RbBr₂ (I4/mmm, tetragonal) was studied in PET-OMAD-S (machine-learned potential) (remark: without LO-TO splitting), where its highest zone-center phonon frequency equals 227 cm-1.
Within r2SCAN-L, Ga₂BAlN₃As (Pm, monoclinic) (remark: doubtful: the cell and its end members may not have kept one structure) is found to have an energy of mixing from Ga3AlN3As and B3AlN3As in the Pm structure of -94.57 meV/atom.
Within HSE06, Na₂InSbBr₆ (R3, rhombohedral) is found to have a theoretical band gap of 2.55 eV.
SrCaLi₂P₂ (P3̄m1, trigonal) was studied in PET-OMAD-S (machine-learned potential) (remark: without LO-TO splitting), where its highest zone-center phonon frequency equals 435 cm-1.
Within PBEsol+U, LiTaF₆ (C2/m, monoclinic) is found to have a mean electronic relative permittivity of 2.136 and a long-wavelength refractive index (mean over directions) of 1.462.
MgCd₂ZnSTe₃ (Amm2, orthorhombic) was studied in PBEsol, where its lowest optical phonon at the zone centre (negative if imaginary) equals 27.12 cm⁻¹.
CdAlF₆ (R3̄, rhombohedral) was studied in PET-MAD-S 1.6 (machine-learned potential), where its lowest optical phonon at the zone centre (negative if imaginary) equals 104.2 cm⁻¹.
Within r2SCAN, CdMg₆S₇ (R3m, rhombohedral) (remark: without LO-TO splitting) is found to have a highest zone-center phonon frequency of 420 cm-1.
Within r2SCAN-L, LaScP (I4/mmm) (remark: doubtful: the cell isn't fully relaxed) is found to have a density of states within about 0.2 eV of the Fermi level of 1.239 states/eV per atom.
Within HSE06+D3, GaSeCl (P2₁/m, monoclinic) is found to have a volume of 27.9 Å³/atom.
Fe₆Co₃Si₂Ge (C2/m, monoclinic) was studied in PET-OMat-S (machine-learned potential), where its volume equals 11.4 Å³/atom.
ReFe₄ (I4/mmm, tetragonal) was studied in TM, where its density of states within about 0.2 eV of the Fermi level equals 0.647 states/eV per atom, its spin polarisation near the Fermi level equals 4.34 % and its largest spin moment on one atom equals 2.453 μB.
Within HSE06, HfZr₅In₃N₃ (Cm, monoclinic) is found to have a volume of 17.2 Å³/atom.
Within r2SCAN, Al₂RuCu (Fm3̄m, cubic) (remark: without LO-TO splitting) is found to have a highest zone-center phonon frequency of 328 cm-1.
Within SevenNet-l3i5 (machine-learned potential), AgBC₄N₄ (P4̄3m, cubic) (-3% [001] uniaxial strain, lateral dimensions fixed) is found to have an energy relative to the unstrained cell of 2.041 meV/atom and a uniaxial stress, positive in tension of -1.175 GPa.
AlSn₃Cu₂ (Fmm2, orthorhombic) was studied in optB86b-vdW, where its theoretical band gap equals 0.00 eV.
Within optB86b-vdW, Ta₂Sn₂S₇Se (P3m1, trigonal) is found to have a theoretical band gap of 0.00 eV.
Within PET-MAD-S 1.6 (machine-learned potential), MgZnAl (I4mm, tetragonal) is found to have a bulk modulus of 58 GPa.
Cu2CdZnO4 (I-42m) was studied in r2SCAN (remark: without LO-TO splitting), where its highest zone-center phonon frequency equals 561 cm-1.
Within optB88-vdW, SrCu₂SiAs (I4mm, tetragonal) (lattice parameters set to SrPd₂SiAs values) is found to have a density of states within about 0.2 eV of the Fermi level of 0.268 states/eV per atom.
NaO₃At (R3c, rhombohedral) was studied in PET-MAD-S 1.6 (machine-learned potential), where its volume equals 15.5 Å³/atom.
ScGaAl₂N₄ (Cm, monoclinic) was studied in LDA, where its hole mass (harmonic mean over directions) equals 2.134 m_e.
BeMgZn₂S₄ (P4̄2m, tetragonal) (-0.5% (100) biaxial strain) was studied in HSE06, where its theoretical band gap equals 4.13 eV.
ScGaZnO₄ (R3m, rhombohedral) (+1.5% (0001) biaxial strain, out-of-plane dimension fixed) was studied in PBEsol, where its energy relative to the unstrained cell equals 6.280 meV/atom and its mean in-plane stress, positive in tension equals 5.769 GPa.
TiTa2W3 (P4/mmm) was studied in PBEsol, where its elastic constant C33 equals 337.7 GPa, its elastic constant C44 equals 61.39 GPa, its Drude plasma energy (mean over directions) equals 7.643 eV, its Drude plasma energy (in the basal plane) equals 7.849 eV, its Drude plasma energy (along c) equals 7.212 eV and its resistivity times mean free path, ρλ (mean over directions) equals 5.449 10⁻¹⁶ Ω m².
SrBi₂Ga₂O₇ (R32, rhombohedral) (lattice parameters set to SrBi₂Al₂O₇ values) was studied in PBEsol, where its theoretical band gap equals 3.08 eV.
BeLiVO4 (I-4) (+2.25% biaxial strain in the (100) plane, other dimensions held) was studied in r2SCAN+D3(BJ)-ATM, where its theoretical band gap equals 3.96 eV.
MgPb₄S₅ (Immm, orthorhombic) was studied in PBEsol, where its lattice constant a equals 4.034 Å, its lattice constant b equals 5.826 Å, its lattice constant c equals 20.58 Å, its density equals 6.960 g/cm³, its mean distance to the nearest neighbour equals 2.803 Å and its mean distance from S to its 6 nearest neighbours equals 2.896 Å.
Within PET-MAD-S 1.6 (machine-learned potential), BaPtInSn₂ (Imm2, orthorhombic) is found to have a bulk modulus of 63 GPa.
SrCaSnO₄ (Pmc2₁, orthorhombic) was studied in PBEsol (remark: doubtful), where its hole mass (harmonic mean over directions) equals 2.553 m_e.
Ge7C (Amm2) (+0.8% biaxial strain in the (001) plane) was studied in PBEsol, where its density of states within about 0.2 eV of the Fermi level equals 0.142 states/eV per atom, its energy relative to the unstrained cell equals 0.992 meV/atom and its mean in-plane stress, positive in tension equals 0.988 GPa.
Ca4AlAs (P4/mmm) was studied in BEEF-vdW, where its lowest optical phonon at the zone centre (negative if imaginary) equals 67.85 cm⁻¹.